r2SCAN meta-GGA predicts that Ba$_2$TiTaS$_6$ (space group R$\bar{3}$m) has a d$_{NN}$(Ti–S) of 2.39 Å, a d$_{NN}$(Ta–S) of 2.43 Å and a d$_{NN}$(Ba–S) of 3.38 Å.

r2SCAN meta-GGA gives Au2PtAl (space group P4mm) a d$_{NN}$(Pt–Al) of 2.55 Å, a d$_{NN}$(Au–Al) of 2.72 Å and a d$_{NN}$(Au–Pt) of 2.94 Å.

r2SCAN shifted to the HSE06 gap predicts that CaMg$_2$WO$_6$ (space group R3) has an ordinary refractive index at 589 nm of 2.03 and a refractive index n in the crystallographic c direction at λ = 589 nm of 2.00.

r2SCAN meta-GGA gives NaTlSnF$_6$ (space group P312) an electron occupation of the 6s subshell per thallium atom of 1.9, a VBM-referenced center of mass of the occupied Tl 6s partial DOS of -1.25 eV, an electron occupation of the 6p subshell per thallium atom of 0.3, a VBM-referenced center of mass of the occupied Tl 6p partial DOS of -2.92 eV, an electron occupation of the 5s subshell per tin atom of 0.5 and a VBM-referenced center of mass of the occupied Sn 5s partial DOS of -6.49 eV.

r2SCAN meta-GGA predicts that CaSbO3 (space group R3) has a m$_e$* of 1.00 m_0.

r2SCAN meta-GGA gives LaNi2Sn2 (space group P21/m) a d$_{NN}$(Ni–Sn) of 2.52 Å and a d$_{NN}$(La–Ni) of 3.02 Å.

r2SCAN meta-GGA predicts that CaSiB (space group P$\bar{6}$m2) has a wavelength at the reflectance minimum of 540 nm and a reflectivity at the bottom of the spectral dip of 24 %.

r2SCAN meta-GGA gives NaCeS2 (space group R-3m) a bulk modulus of 42 GPa.

In experiments on Dy3CuSnS7 (P63), the density is 5.9 g/cm³ (hexagonal, calculated from X-ray cell). r2SCAN meta-GGA gives Dy$_3$CuSnS$_7$ (space group P6$_3$) (remark: 4f levels left out) an E$_{hull}$ of 11 meV/atom, a density of 5.82 g/cm3 and a ΔE$_f$ with SOC of -1.662 eV atom⁻¹.

r2SCAN meta-GGA predicts that AgAsOSe (space group P2$_1$) has a mean Ag Bader volume of 21.8 Å³, a mean As Bader volume of 19.3 Å³, a mean O Bader volume of 15.5 Å³ and a mean Se Bader volume of 27.9 Å³.

r2SCAN+rVV10 predicts that AuIBr$_3$ (space group P1) has an electron occupation of the 5d subshell per gold atom of 9.3, an occupied Au 5d band center relative to the Fermi level of -4.30 eV, an electron occupation of the 5p subshell per iodine atom of 4.8, an occupied I 5p band center relative to the Fermi level of -2.48 eV, an electron occupation of the 4p subshell per bromine atom of 5.3 and an occupied Br 4p band center relative to the Fermi level of -2.41 eV.

r2SCAN+U predicts that CsBaPuCl6 (space group P-31c) has a ΔH$_f$ of -2.54 eV atom⁻¹.

Experimentally, TlMnCl3 (phase not stated) has an ordered moment of 4.7 μB (for Mn, 77 K). r2SCAN+U+rVV10 predicts that thallium manganese chloride (TlMnCl$_3$) (space group Pnma) has a largest on-site spin moment (sphere-integrated) of 4.44 Bohr magnetons, an avg. spin splitting (VBM − 1 eV to VBM) of 0.009 eV, an average spin splitting within 1 eV above the conduction band minimum of 0.004 eV and a stabilization energy of the best altermagnetic state over the best competing magnetic state of 0.1 meV per magnetic atom.

r2SCAN meta-GGA predicts that Ca2YNbO6 (space group P21/c) has a m$_e$* of 1.20 m_0.

r2SCAN meta-GGA gives BaPtV$_2$O$_8$ (space group P$\bar{3}$) a Bader partial charge averaged over Ba sites of 1.69 e, a Bader partial charge averaged over Pt sites of 1.82 e, a Bader partial charge averaged over V sites of 2.24 e and a Bader partial charge averaged over O sites of -1.00 e.

r2SCAN meta-GGA gives HoHg$_2$ (space group P6/mmm) a bare conduction-electron plasma energy E$_p$ of 5.62 eV, a minimum unscreened plasma energy over polarizations of 4.81 eV, a ħω of the lowest plasmon of 10.76 eV, a LSPR quality factor −ε′/ε″ (λ = 633 nm) of 0.23, a solar absorptance α$_s$ (opaque) of 40 % and a luminous transmittance of a 10 nm thick film of 30 %.